First-principles data

At the r2SCAN with HSE06's shift level, amorphous Sb37Te63 (remark: a learned potential made the glass; this method failed a lab check: Tauc gap, between like materials) shows a calculated optical band gap E_g from the Tauc plot of 0.666 eV. At the r2SCAN with HSE06's shift level, In–W–O glass (36.9 at.% In, 1.9 at.% W and 61.2 at.% O) (remark: a learned potential made the glass) shows a calculated optical band gap E_g from the Tauc plot of 2.38 eV and a refractive index at a wavelength of 633 nm of 2.152. According to r2SCAN+rVV10, Si–Sr–Y–O glass (20.1 at.% Si, 13.5 at.% Sr, 5 at.% Y and 61.3 at.% O) (remark: a learned potential made the glass) has a ρ of 3.623 g/cm³, a Young's modulus of elasticity of 69.3 GPa, an average coordination number of the cations of 5.29, an average nearest-neighbor bond length of 2.165 angstrom and an energy of formation from the elements of -3.26 eV/atom. At the r2SCAN with HSE06's shift level, Si–P–Ge–O glass (23 at.% Si, 5.8 at.% P, 3.6 at.% Ge and 67.6 at.% O) (remark: a learned potential made the glass) shows a calculated optical band gap E_g from the Tauc plot of 5.91 eV and a refractive index at a wavelength of 633 nm of 1.492. At the r2SCAN+rVV10 level, Sn–In–Zn–Ga–O glass (11.9 at.% Sn, 11.1 at.% In, 9.5 at.% Zn, 7.1 at.% Ga and 60.5 at.% O) (remark: a learned potential made the glass) shows a ρ of 6.282 g/cm³, a Young's modulus of elasticity of 111 GPa, an average coordination number of the cations of 5.23, an average nearest-neighbor bond length of 2.053 angstrom and an energy of formation from the elements of -1.77 eV/atom. At the r2SCAN with HSE06's shift level, amorphous Si72Ca17Al11 oxynitride with 59% N (remark: a learned potential made the glass) shows a calculated optical band gap E_g from the Tauc plot of 4.98 eV and a refractive index at a wavelength of 633 nm of 1.879. According to r2SCAN, SiAsSbSe glass (atomic ratio Si:As:Sb:Se = 12:17:27:44) (remark: a learned potential made the glass) has a low-frequency dielectric constant of 15.8. According to r2SCAN+rVV10, Al–La–O glass (21.6 at.% Al, 18.4 at.% La and 60 at.% O) (remark: a learned potential made the glass) has a ρ of 4.829 g/cm³, a Young's modulus of elasticity of 98.3 GPa, an average coordination number of the cations of 5.47, an average nearest-neighbor bond length of 2.193 angstrom and an energy of formation from the elements of -3.49 eV/atom. According to r2SCAN with HSE06's shift, Ta–Zr–Mg–O glass (19.5 at.% Ta, 7 at.% Zr, 5.4 at.% Mg and 68.1 at.% O) (remark: a learned potential made the glass) has a calculated optical band gap E_g from the Tauc plot of 4.83 eV and a refractive index at a wavelength of 633 nm of 2.089. According to r2SCAN, glassy FeCoBP (atomic ratio Fe:Co:B:P = 51:12:26:11) (remark: a learned potential made the glass) has a ρ of 6.962 g/cm³, a mean coordination of 11.6, an average nearest-neighbor bond length of 2.398 angstrom and an energy of formation from the elements of -0.0861 eV/atom. According to r2SCAN+rVV10, amorphous Hf72Ta28 oxide (remark: a learned potential made the glass) has a ρ of 8.980 g/cm³, a Young's modulus of elasticity of 135 GPa, an average coordination number of the cations of 6.25, an average nearest-neighbor bond length of 2.071 angstrom and an energy of formation from the elements of -3.51 eV/atom. At the r2SCAN+rVV10 level, Ti–Sr–Zr–O glass (27.9 at.% Ti, 4.5 at.% Sr, 2.4 at.% Zr and 65.2 at.% O) (remark: a learned potential made the glass) shows a ρ of 4.150 g/cm³, a Young's modulus of elasticity of 107 GPa, an average coordination number of the cations of 6.01, an average nearest-neighbor bond length of 2.082 angstrom and an energy of formation from the elements of -3.37 eV/atom. According to r2SCAN+rVV10, Hf–Ti–O glass (29 at.% Hf, 4.3 at.% Ti and 66.7 at.% O) (remark: a learned potential made the glass) has a ρ of 8.827 g/cm³, a Young's modulus of elasticity of 148 GPa, an average coordination number of the cations of 6.32, an average nearest-neighbor bond length of 2.090 angstrom and an energy of formation from the elements of -3.68 eV/atom. At the r2SCAN level, La–Hf–Y–O–N glass (19.9 at.% La, 12.2 at.% Hf, 8.5 at.% Y, 44.6 at.% O and 14.9 at.% N) (remark: a learned potential made the glass) shows a low-frequency dielectric constant of 23.4. According to r2SCAN, GeSbSe glass (atomic ratio Ge:Sb:Se = 25:20:55) (remark: a learned potential made the glass) has a low-frequency dielectric constant of 20.5. At the r2SCAN+rVV10 level, SiCN:H glass (51 at.% Si, 10 at.% C, 16 at.% N and 23 at.% H, 2.206 g/cc) (remark: a learned potential made the glass) shows a Young's modulus of elasticity of 112 GPa, an average nearest-neighbor bond length of 2.049 angstrom, an energy of formation from the elements of -0.164 eV/atom and a calculated pressure of -1.0 GPa. At the r2SCAN+rVV10 level, La–Zr–Hf–O glass (14.3 at.% La, 13.2 at.% Zr, 8.2 at.% Hf and 64.3 at.% O) (remark: a learned potential made the glass) shows a ρ of 6.594 g/cm³, a Young's modulus of elasticity of 114 GPa, an average coordination number of the cations of 6.45, an average nearest-neighbor bond length of 2.271 angstrom and an energy of formation from the elements of -3.73 eV/atom. According to a learned potential, GeSiSbS glass (atomic ratio Ge:Si:Sb:S = 10:7:10:73) has a ρ of 2.559 g/cm³ and a number density n of 34.40 atoms/nm³. According to r2SCAN with HSE06's shift, GeSiSeS glass (atomic ratio Ge:Si:Se:S = 30:16:41:13) (remark: a learned potential made the glass; this method failed a lab check: Tauc gap, between like materials) has a calculated optical band gap E_g from the Tauc plot of 1.09 eV. At the r2SCAN+rVV10 level, GaSbTe glass (atomic ratio Ga:Sb:Te = 14:21:65) (remark: a learned potential made the glass) shows a ρ of 5.669 g/cm³, a Young's modulus of elasticity of 23.9 GPa, a mean coordination of 2.81, an average nearest-neighbor bond length of 2.799 angstrom and an energy of formation from the elements of -0.103 eV/atom. According to r2SCAN+rVV10, SiAsSe glass (atomic ratio Si:As:Se = 15:7:78) (remark: a learned potential made the glass) has a ρ of 3.806 g/cm³, a Young's modulus of elasticity of 11.6 GPa, a mean coordination of 2.37, an average nearest-neighbor bond length of 2.335 angstrom and an energy of formation from the elements of -0.158 eV/atom. According to r2SCAN with HSE06's shift, Hf–Al–Si–O glass (13.1 at.% Hf, 11.6 at.% Al, 10.6 at.% Si and 64.7 at.% O) (remark: a learned potential made the glass) has a calculated optical band gap E_g from the Tauc plot of 5.94 eV and a refractive index at a wavelength of 633 nm of 1.756. According to r2SCAN with HSE06's shift, Y–Ta–Ti–Al–O glass (10.4 at.% Y, 9 at.% Ta, 9 at.% Ti, 6.2 at.% Al and 65.4 at.% O) (remark: a learned potential made the glass) has a calculated optical band gap E_g from the Tauc plot of 4.44 eV and a refractive index at a wavelength of 633 nm of 2.071. According to r2SCAN with HSE06's shift, Sn–Ga–In–O glass (18.2 at.% Sn, 10.9 at.% Ga, 7.3 at.% In and 63.6 at.% O) (remark: a learned potential made the glass) has a refractive index at a wavelength of 633 nm of 2.045.